Compound	System	Theory	Remark	Change in transition-state energy from the clean surface, with both energies relative to the gas [eV]
reaction Rh(acac)(cod)* → Rh(cod)* + acac* on Rh(211) precovered with 7.9 NH per nm²	1.78 nm² cell, acac: acetylacetonate, cod: 1,5-cyclooctadiene	r²SCAN+rVV10//rev-vdW-DF2	the same calculation in rev-vdW-DF2 missed its lab check on clean surfaces' barriers; the clean surface was searched harder than the layer; the slab's lower magnetic state isn't used; it binds differently on the clean surface	3.29
reaction Ir(C2H4)2(acac)* → Ir(C2H4)2* + acac* on Ir(211) precovered with 7.7 CO per nm²	1.82 nm² cell, acac: acetylacetonate	RPBE//rev-vdW-DF2	the barrier may be too high, as the path starts above the reactants' lowest state; DFT didn't follow the whole path; it binds differently on the clean surface	4.51
SiH$_3$CH$_3$* dissociation into SiH$_2$CH$_3$* and H* on the Si-terminated (112) surface of tetragonal MoSi$_2$ with 6.5 preadsorbed Br atoms per nm²	simulation cell of 1.24 nm² in the surface plane	RPBE//rev-vdW-DF2	the layer has a lower arrangement that the search missed; the surface itself rearranges; the layer rearranges into a higher form than its reference, and a lower one may exist; it binds differently on the clean surface	1.57
reaction TiCpCl3* → TiCl3* + (Cp)* on Al-terminated Al3Ti(110) precovered with 17.1 Al per nm²	simulation cell of 1.4 nm² in the surface plane	RPBE//rev-vdW-DF2	the barrier may be too high, as the path starts above the reactants' lowest state; DFT didn't follow the whole path; the clean surface's value is doubtful; it binds differently on the clean surface	0.53
the reaction Si2Cl6* → SiCl2SiCl3* + Cl* on Ni-terminated δ-Ni2Si(100) (axes b < a < c) precovered with 3.8 CO per nm²	1.05 nm² cell	RPBE//rev-vdW-DF2	the layer rearranges into a higher form than its reference, and a lower one may exist; DFT didn't follow the whole path; it binds differently on the clean surface; the clean surface's value is doubtful	0.93
the reaction AlH(CH3)2* → Al(CH3)2* + H* on Al/Sc-terminated Al3Sc(111) precovered with 8.6 Br per nm²	1.16 nm² cell	rev-vdW-DF2	this method missed its lab check on clean surfaces' barriers; the saddle has no imaginary mode on a rigid slab; it binds differently on the clean surface	0.82
RuCl2(CO)3* + H* → RuCl(CO)3* + HCl* step on Al-terminated RuAl(100) bearing a H precoverage of 13.0 atoms per nm²	periodic surface cell of 1.07 square nanometres	r²SCAN+rVV10//rev-vdW-DF2	the same calculation in rev-vdW-DF2 missed its lab check on clean surfaces' barriers; only an estimate, as no saddle converged; the clean surface's value is doubtful	-0.07
surface reaction NH$_3$(ads) → NH$_2$(ads) + H(ads) on Cp-covered Mo(321) (2.4 Cp nm⁻²)	simulation cell of 1.67 nm² in the surface plane	optB88-vdW//rev-vdW-DF2	the same calculation in rev-vdW-DF2 missed its lab check on clean surfaces' barriers; the layer has a lower arrangement that the search missed; the clean surface's cell may differ in width	0.56
reaction Co(tmeda)Cl2* → Co(CH3N(CH2)CH2CH2N(CH3)CH3)Cl2* + H* on Co/Si-terminated CoSi(100) precovered with 3.8 I per nm²	1.56 nm² cell, tmeda: tetramethylethylenediamine	r²SCAN+rVV10//rev-vdW-DF2	the same calculation in rev-vdW-DF2 missed its lab check on clean surfaces' barriers; the search may have missed a lower arrangement of the layer; the clean surface was searched harder than the layer; the slab's lower magnetic state isn't used; may be off by tenths of an eV, from the treatment of spin; it binds differently on the clean surface	1.26
reaction Al(C2H5)3* → Al(C2H5)2* + C2H5* on Al-terminated γ-TiAl(110) precovered with 8.8 CH3 per nm²	simulation cell of 1.37 nm² in the surface plane	r²SCAN+rVV10//rev-vdW-DF2	the same calculation in rev-vdW-DF2 missed its lab check on clean surfaces' barriers; the layer has a lower arrangement that the search missed; the surface itself rearranges; the search may have missed a lower arrangement of the layer; may include a further rebuilding of the surface; the layer is metastable; the slab's lower magnetic state isn't used; it binds differently on the clean surface	1.57
dissociation of adsorbed CH$_3$OH into CH$_3$O* and H* on Ru(0001) carrying 0.6 p-cymene per nm²	1.59 nm² cell, cymene: p-cymene	RPBE//rev-vdW-DF2	the clean surface's cell may differ in width	0.04
reaction IrCl(CO)3* → IrCl(CO)2* + CO* on Si-terminated IrSi(011) (axes b < a < c) precovered with 3.8 N(CH3)2 per nm²	simulation cell of 1.57 nm² in the surface plane	rev-vdW-DF2	this method missed its lab check on clean surfaces' barriers; the saddle has no imaginary mode on a rigid slab; it binds differently on the clean surface	0.61
the reaction Cu(P(CH3)3)(Cp)* → Cu(P(CH3)3)* + (Cp)* on Al-terminated θ-CuAl2(001) precovered with 3.3 (Cp) per nm²	1.83 nm² cell	r²SCAN+rVV10//rev-vdW-DF2	the same calculation in rev-vdW-DF2 missed its lab check on clean surfaces' barriers; the barrier may be far too high, as the path may not begin at the reactant's lowest pose; the surface itself rearranges; the layer rearranges into a higher form than its reference, and a lower one may exist; the search may have missed a lower arrangement of the layer; it binds differently on the clean surface	1.32
Ta(CH$_3$)$_3$Cl$_2$(ads) → Ta(CH$_3$)$_3$Cl(ads) + Cl(ads) on TaSi$_2$(10$\bar{1}$2) (Si termination, I precoverage 6.5 nm⁻²)	simulation cell of 1.53 nm² in the surface plane	RPBE//rev-vdW-DF2	the saddle has no imaginary mode on a rigid slab; the surface itself rearranges; the layer rearranges into a higher form than its reference, and a lower one may exist; the search may have missed a lower arrangement of the layer; the saddle is mainly another motion than the bond's breaking; it binds differently on the clean surface	1.89
reaction Ni(CH2CHCH2)(Cp)* → Ni(CH2CHCH2)* + (Cp)* on Ni/Si-terminated NiSi(111) precovered with 2.6 H per nm²	simulation cell of 1.16 nm² in the surface plane	RPBE//rev-vdW-DF2	the barrier may be too high, as the path starts above the reactants' lowest state; the layer rearranges into a higher form than its reference, and a lower one may exist; the clean surface was searched harder than the layer; DFT didn't follow the whole path; the clean surface's value is doubtful	0.94
reaction Co(acac)3* → Co(CH3C(O)CHC(CH2)O)(acac)2* + H* on Si-terminated CoSi2(111) precovered with 4.0 CH3 per nm²	1.49 nm² cell, acac: acetylacetonate	rev-vdW-DF2	this method missed its lab check on clean surfaces' barriers; it binds differently on the clean surface	0.53